Calculated properties

Formula; Symmetry; experiment; Theory; Result
hexagonal CrRu3Y2; P63/mmc; -; r2SCAN; "mass density 8.27 g/cc; E_hull (compound itself excluded from the hull) 31 meV/atom; cohesive energy per atom 5.34 eV per atom; density of states at the Fermi level 0.64 per eV per atom"
monoclinic NiRb3S3; C2/m; -; r2SCAN; "mass density 3.18 g/cc; E_hull (compound itself excluded from the hull) 32 meV/atom; cohesive energy per atom 3.25 eV per atom"
trigonal AuMg3; P-3c1; -; r2SCAN; "mass density 5.63 g/cc; E_hull (compound itself excluded from the hull) -37 meV/atom; cohesive energy per atom 2.57 eV per atom; density of states at the Fermi level 0.28 per eV per atom"
Ti3Ni7B2; R-3m; -; r2SCAN; "mass density 7.16 g/cc; E_hull (compound itself excluded from the hull) 203 meV/atom; cohesive energy per atom 5.31 eV per atom; density of states at the Fermi level 0.73 per eV per atom"
tetragonal F5LiNa4; I4/mmm; -; r2SCAN; "mass density 2.82 g/cc; E_hull (compound itself excluded from the hull) 35 meV/atom; cohesive energy per atom 3.99 eV per atom"
cubic strontium carbide; Pa-3; SrC2 (I4/mmm): density 3.19 g/cm³ (pycnometry); PBE; "mass density 3.13 g/cc; cohesive energy per atom 5.73 eV per atom"
Pa2GeAs2; P4/nmm; -; PBEsol; "mass density 10.34 g/cc; density of states at the Fermi level 0.92 per eV per atom"
CaO6Si2Zn clinopyroxene; -; -; PBE; "mass density 3.70 g/cc; E_hull (compound itself excluded from the hull) 38 meV/atom; cohesive energy per atom 5.69 eV per atom"
monoclinic Cu3Mn2O6; C2/m; -; r2SCAN; "mass density 4.87 g/cc; cohesive energy per atom 4.58 eV per atom"
orthorhombic MnNdO6Re; Pna21; -; r²SCAN+U; "mass density 7.11 g/cc; E_hull (compound itself excluded from the hull) -28 meV/atom"
trigonal Cs2IrLi4O6; P-3m1; -; r2SCAN; "mass density 5.62 g/cc; E_hull (compound itself excluded from the hull) 104 meV/atom; cohesive energy per atom 3.97 eV per atom"
cubic Ir2PbS4; Fd-3m; -; r2SCAN; "mass density 8.06 g/cc; E_hull (compound itself excluded from the hull) 131 meV/atom; cohesive energy per atom 4.55 eV per atom"